Simulation summary

r²SCAN-L run on Ti4InPbN2 [#187], (0001) in-plane biaxial strain of -1.2% finished: volume = 15 Å³/atom